DFT results

GGA-PBEsol gives atomic carbon adsorbed on the (0001) surface of ruthenium (Ru) in P63/mmc (unreconstructed, with the A step (close-packed, with a square microfacet), on the vicinal (01-19) surface with terraces 10.5 Å wide on average, between A and B steps in turn, one C per 8.1 Å of step, with C at the step, bonded to 1 Ru of the step's edge) a vertical position with respect to the bulk-terminated step edge (positive upward) of 1.46 angstrom, a lateral offset from the unrelaxed step edge toward the lower terrace of 0.81 angstrom and a shortest carbon-ruthenium distance of 1.69 angstrom.
r²SCAN ΔSCF on HSE06 geometries predicts that an added Hf atom (bonded to 6 O at 1.96 to 2.55 Å; 1.0 Å into the amorphous SiO2 from the interface) at interstitial Hf (charge +2; 1.0 Å into the amorphous SiO2 from the interface) in a stack of (001)-oriented monoclinic HfO2 on amorphous SiO2 (remark: atoms' shifts narrowly missed their lab check; one small model of the interface; includes a wider rearrangement of the stack; atoms move off their sites; the frozen core made Hf's shifts 21% too large in test molecules; includes this model's interface dipole) has a ΔBE of Hf 4f (reference: mean line inside monoclinic HfO2, defect absent) of 1.21 eV.
PBE0-D3(BJ)//ωB97X-D3(BJ) gives gaseous SeHEt (name: ethylhydridoselenium) (remark: not checked against measurements) an adiabatic IP of 8.68 eV.
HSE06 on r²SCAN geometries gives a Zn atom (bonded to 4 O; 3.16 Å from the defect) at an O vacancy holding one H (charge -1; as H on metal; the missing O was bonded to 2 In and 1 Ga; nearest metals In at 1.9 Å, Ga at 1.9 Å, In at 2.1 Å, Zn at 3.9 Å and Zn at 3.9 Å) in a-InGaZnO4 at a low density of 5.53 g/cm³ (remark: such values missed their lab check; a learned potential made the glass; metals trap two of the electrons, and in HSE06 such forms are almost never as stable as charge +1) a C_Q (e²qQ/h) of ⁶⁷Zn of -8.6 MHz.
DD-RSH-CAM predicts that Cl on O's site in β-Ga2O3 in C2/m (on the 4i site with 3 Ga neighbours at a mean 1.91 Å) (remark: a further charge may be stable; this method missed its lab check) has an upper limit of the stable charge-state range of 1 e and a lower limit of the stable charge states of 0.00 e.
HSE06 at r²SCAN's lattice gives the Ti-Si pair (Ti(Zr)–Si(Zr)) in monoclinic zirconia in P21/c (charge 0, C1 symmetry, local vibrational mode: the highest of 3, mainly a stretch of O-Si) (remark: its lab check passed, but had no case like this; the structure may be metastable in r2SCAN) a harmonic vibrational frequency of 925 cm-1.
r²SCAN-D4//ωB97X-D3(BJ) gives the gas-phase dissociative electron attachment e⁻ + CHClI → CClI⁻ + H (remark: not checked against measurements) a thermochemical threshold Eth(0 K) of 1.72 eV.
r²SCAN gives interstitial F at the coincidence interface of tetragonal MoSi2(110) with β-Si3N4(0001) (most stable interstitial site, one solute atom per 0.53 nm², matched at 3:1 surface cells, rotated by 29.9°, Si3N4 strained by 3.1% and 2.8%) (remark: not checked against measurements; an idealized interface, with no sites tried inside the Si3N4) a segregation energy referenced to an interstitial site in bulk MoSi2 (negative values favor segregation) of -5.20 eV.
r²SCAN+rVV10 predicts that one Sc atom on free-standing monolayer h-BN with a 21.8° tilt boundary of pentagons and heptagons, with B-B bonds (at the transition state for passing through) has a deformation energy, E_def, of the 2D sheet of 7.66 eV.
LAK on r²SCAN geometries gives an O atom (neighbours Zn at 1.98 Å (which has 5 O), In at 2.19 Å (5 O), In at 2.24 Å (6 O), In at 2.37 Å (6 O); 2.38 Å from the defect) at an O vacancy (charge +2; the missing O was bonded to 2 In and 1 Zn; nearest metals In at 2.1 Å, Zn at 2.2 Å, In at 2.6 Å, In at 3.3 Å and In at 3.4 Å) in a-In–Ga–Zn–O with cation ratio In:Ga:Zn = 10:1:1 (remark: such values missed their lab check; a learned potential made the glass) a C_Q(¹⁷O) of 3.44 MHz and a quadrupolar asymmetry parameter ηQ of 0.87.
HSE predicts that interstitial Ge in zinc-blende SiGe in F-43m (an ordered alloy, charge +1, spin 1/2, about Cs symmetry, nucleus: Si with 4 Ge at 2.40 to 2.41 Å, 4.58 Å from the atom with the most spin, mean of 2 alike) (remark: this charge is never the stable one) has an atomic spin population (Voronoi partitioning) of 0.027 electrons, a s-orbital spin population in the atom's PAW sphere of 0.006 electrons and a p-projected spin magnetization within the atom's PAW sphere of 0.008 electrons.
B2GP-PLYP-D3(BJ)//ωB97X-D3(BJ) predicts that the gas-phase dissociation Fe(C2Me2)(CO)3 → Fe(C2Me2)(CO)2 + CO (C2Me2: 2-butyne) (remark: not checked against measurements; the double hybrid and the other functionals disagree; spin-contaminated) has a BDE(0 K) of 2.90 eV.
PBE0-D3(BJ)//ωB97X-D3(BJ) predicts that gaseous HfCl(NH2) (name: amidochlorohafnium) (remark: the spin-orbit correction may lower a closed shell slightly too much) has a singlet–triplet electronic energy gap (ET − ES) of 0.39 eV.
CCSD(T)//ωB97X-D3(BJ) predicts that the gas-phase ion-pair formation e⁻ + SiH3(CH2SiMe3) → SiH3⁻ + CH2SiMe3⁺ (rearranged) + e⁻ (remark: not checked against measurements) has a thermochemical threshold Eth(0 K) of 8.89 eV.
GGA-PBEsol predicts that wurtzite AlN alloyed with Ca and Ti at 16.7% and 16.7% of the cation sites, respectively (stress-free, one quasi-random Al32Ca8Ti8N48 cell) (remark: the same calculation in r2SCAN+rVV10 missed its lab check) has a kt^2 of 8.9 %.
HSE gives a Sb-vacancy complex (V(Ge)–Sb(Ge)) in alpha-germanium (net spin 2 μB at charge -1 and 1 μB at charge -2) (remark: the spin is unsure; depends on the cell's size; such energies were too low in their lab check) a vertical luminescence energy for conduction-band electron capture, initial defect charge -1 of 0.36 eV, a vertical defect-to-conduction-band transition energy, initial charge -2 of 0.48 eV, a vertical emission energy for radiative capture of a hole by the defect in charge state -2 of 0.31 eV and a vertical valence-band-to-defect transition energy, initial charge -1 of 0.43 eV.
harmonic transition-state theory on rev-vdW-DF2 gives the reaction Ti(N(CH3)2)Cp(NH)* → Ti(HN(CH3)2)CpN* on N/Ti-terminated TiN(100) (remark: this method missed its lab check on barriers; further bonds break past the saddle) a log₁₀ of the forward rate constant kf (s⁻¹) at 200 °C of -10.9, a log₁₀ of the forward rate constant kf (s⁻¹) at 300 °C of -6.6, a log₁₀ of the forward rate constant kf (s⁻¹) at 400 °C of -3.7 and a log10 kb(300 °C) in s⁻¹, backward reaction of 7.1.
PW6B95-D3(BJ)//ωB97X-D3(BJ) predicts that the gas-phase reaction Hf(MeCp)2(CH3)2 + B(OH)(OSiH3)2 → Hf(OB(OSiH3)2)(MeCp)2(CH3) + CH4 (second reactant: a molecular model of boron's hydroxyl; surface modeled: silica) (remark: not checked against measurements) has an activation enthalpy ΔH‡ at 298 K for the singlet pathway from isolated reactants of 11.5 kJ/mol.
HSE06 ΔSCF predicts that a Si atom (bonded to 1 O at 1.68 Å and 2 Si at 2.40 Å; 2.5 Å from the defect's centre; 1.3 Å into the Si from the interface) at a regular Si-Si bond with added F (charge -1; 1.2 Å into the Si from the interface) in a stack of nitrided SiO2 on Si(001) (remark: atoms' shifts narrowly missed their lab check; one small model of the interface; atoms move off their sites; the frozen core made Si's shifts 12% too large in test molecules) has a Si 2p chemical shift relative to the same atom in the absence of the defect of -1.17 eV.
RPBE//rev-vdW-DF2 gives the reaction SiHCH3* → CH3* + SiH* on Si-terminated hexagonal MoSi2(10-11) a transition-state energy relative to the adsorbed reactant of 1.18 eV.
r²SCAN gives a Zn atom (bonded to 4 O at 1.94 to 2.11 Å) in a-In–Ga–Zn–O with cation ratio In:Ga:Zn = 3:1:1 (defect-free, quenched sample 4) (remark: such values missed their lab check; a learned potential made the glass) a C_Q (e²qQ/h) of ⁶⁷Zn of 21.0 MHz and a quadrupolar asymmetry parameter ηQ of 0.56.
PBEsol at r²SCAN's lattice predicts that the B interstitial in 4H-silicon carbide (4H polytype, charge +3, C3v symmetry, local vibrational mode: the 2nd highest of 2, 2-fold degenerate, in a phonon gap) (remark: its lab check passed, but had no case like this) has a harmonic vibrational frequency of 646 cm-1.
r²SCAN on r²SCAN+rVV10 geometries gives a substrate-free HfO2 film with a thickness of 6 cation layers, cut parallel to the (001) plane of the polar Pca21 crystal (polar axis c, 1×2 cell, with 2 × (OH⁻ added on the positive face and H⁺ added on the negative face), doped with 1 Al for Hf and 1 interstitial H per 52 Å² cell, dopants in the outermost cation layer at the polarization's positive face) (remark: not checked against measurements; sensitive to the arrangement of H) a change in E_vac(positive polar face) − E_vac(negative polar face) due to doping of -0.30 eV.
HSE predicts that LiGe in I41/a (r2SCAN structure) (remark: its Fermi surface is small, so slight doping could change this greatly) has a product of bulk resistivity and electron mean free path for current along a, with constant mean free path of 227 ×10⁻¹⁶ Ω m², a ρ₀λ product along c (constant mean free path approximation) of 277 ×10⁻¹⁶ Ω m² and a product of bulk resistivity and electron mean free path ρ0λ (constant λ, conductivity averaged over directions) of 242 ×10⁻¹⁶ Ω m².